Compound, Symmetry, System, Method, Remark, Result
solid Ni(tBu-dad)2, -, "molecular crystal, space group P21/c", rev-vdW-DF2, -, density ρ 1.206 g cm⁻³; length of the unique-axis lattice vector 17.834 angstrom; wavenumber of the lowest-lying optical phonon at the Brillouin zone center 26 1/cm
AlSc, "Pm-3m, No. 221", "chemical (antisite) disorder, long-range order parameter 0.00, where 1 is ordered and 0 random, begun with parallel moments", DFT (PBEsol), "the lattice partly rebuilt itself on relaxing; a cell changed shape, which a film might not allow; relaxed without spin", calculated density 3.02 g cm⁻³; volume change relative to the perfect crystal with the same number of lattice sites (uncertainty at least 0.5 percentage points) 5.0 %